With r²SCAN+rVV10, we obtain for initially bare Si0.5Ge0.5(100), with buckled dimers (p(2×2)), after adsorbing 13.1 Br per nm² (surface area of 1.23 nm² per cell) (remark: a rebuilt layer, which a real surface needn't reach; one random arrangement of the alloy; this method missed its lab check on level shifts) a shift of the vacuum level from the unmodified surface (against the potential deep in the slab) of 0.74 eV. With r²SCAN-D4/SMD//B3LYP-D4 with no outer waters, we obtain for the equilibrium [YF3(H2O)4](aq) + F⁻(aq) ⇌ [YF4(H2O)3]⁻(aq) + H2O (remark: the same calculation in ωB97M-V/SMD missed its lab check; the method's mean absolute error on like measurements is 8.8 log units) a log10 of the binding constant at 25 °C of 12.3. With HISS, we obtain for an O vacancy with added NH near the interface of amorphous HfO2 on amorphous InGa3Zn2O8 (0.7 Å into the amorphous InGa3Zn2O8 from interface 1) (remark: one site in one model; a metastable level in HSE06; the glass itself may hold the carrier; the passivant doesn't stay bonded at the defect; includes a wider rearrangement of the stack; the same calculation in HSE06 missed its lab check) a transition level above valence band of amorphous InGa3Zn2O8 (+3/+2) of 3.07 eV. Calculations on dissociation of adsorbed C2H4 into 2 adsorbed CH2 on Mo(111) with optB88-vdW//rev-vdW-DF2 (remark: the same calculation in rev-vdW-DF2 missed its lab check) yield an activation barrier from the adsorbed reactant of 1.00 eV and an energy of the transition state relative to the gas-phase reactant of -0.48 eV.